Calculated properties

Within SevenNet-0 (machine-learned potential), a neutral Mg vacancy (site 3 of 3) in Mg5Zn2O7 (C2/m) (42-atom cell, from the pure elements) is found to have a defect formation enthalpy ΔH_f of 6.5 eV.